CdS2Zn [#115], -1.5% isotropic strain within the (001) plane; Stillinger-Weber (force field); elastic strain energy 4.000 meV per atom; direction-averaged in-plane stress σip (positive for tension) -1.932 GPa